Simulation summary

SnPtS4 (P-3m1)
functional: HSE06+D3
calculated electronic band gap: 1.32 eV